Computed values

We ran r2SCAN+rVV10 on rev-vdW-DF2 geometries on an ordered monolayer of the carboxylic acid C12H22O2 (R-COOH → RCOO* + ½ H2, R = undec-10-enyl) on bare Al(111) (4.15 molecules per nm², 2 per cell) (remark: not checked against measurements) and found that its work function of the uncoated surface is 4.15 eV.

When an ordered monolayer of the thiol C12H23F3S (R-SH → RS* + ½ H2, R = 12,12,12-trifluorododecyl) on clean Ir(111) (3.14 molecules per nm², 1 per cell) is calculated with optB88-vdW on rev-vdW-DF2 geometries (remark: not checked against measurements; noisy by about 0.05 eV), the work function of the uncoated surface is 5.78 eV.